Simulation summary

Within DFT (r2SCAN), an In atom (bonded to 6 O; 3.52 Å from the defect) at interstitial H (charge -1; as H on metal; nearest metals Ga at 1.7 Å, Zn at 1.7 Å, Zn at 2.8 Å, Ga at 3.1 Å and Zn at 3.2 Å) in amorphous InGaZnO4 (remark: not checked against measurements; a learned potential made the glass; usually not the lowest form at this charge; without the cell's charged background, about 0.2 eV higher per unit of positive charge; with the core hole its sign may differ) is found to have an In 1s binding energy shift without final-state effects, relative to the In average in the defect-free film of -0.22 eV and an In 1s binding energy shift without final-state effects, relative to the same atom in the absence of the defect of -0.20 eV. A defect pair of the Mn interstitial and a substitutional B atom in diamond cubic silicon (Fd-3m) (charge +1, spin 5/2, about C3v symmetry, nucleus: Si with 4 Si at 2.36 to 2.42 Å and 1 Mn at 2.82 Å, 2.82 Å from the atom with the most spin, mean of 3 alike) was studied in r2SCAN on HSE06 geometries, where its net unpaired spin inside the atomic Voronoi polyhedron equals 0.042 electrons. Within r2SCAN on HSE06 geometries, a defect pair of the O vacancy and Zr replacing Si in alpha-quartz silica (P3_221) (charge -1, spin 1/2, about C1 symmetry, nucleus: O with 1 Si at 1.58 Å and 1 Zr at 2.01 Å, 2.01 Å from the atom with the most spin) (remark: in a test radical the isotropic part was over 25% off the all-electron value) is found to have an isotropic ¹⁷O HFCC of -6.53 MHz and a ¹⁷O dipolar hyperfine coupling T (A∥ = a_iso + 2T) of -4.68 MHz. Within r2SCAN ΔSCF on r2SCAN+rVV10 geometries, a C atom (bonded to H, 2 C and Mg; one of 5 alike) of intact adsorbed MgCp2 on O-precovered Ru(0001) (0.25 ML, hcp sites, 2×2) (coverage 0.99 per nm²) (remark: its lab check passed, but had no case like this; partly dissociated, with a bond stretched by over 18%) is found to have a C 1s core-level binding energy (CLBE, Fermi-level reference, aligned to one measured peak) of 284.16 eV.